Computed values

CdCu2GeTeSSe2 (Cm) was studied in PBEsol+D3 (remark: doubtful: it includes the strain energy of another functional's geometry), where its mixing energy relative to Cu2CdGeS2Se2 and Cu2CdGeTe2Se2 in the Fmm2 structure equals -1.740 meV per atom.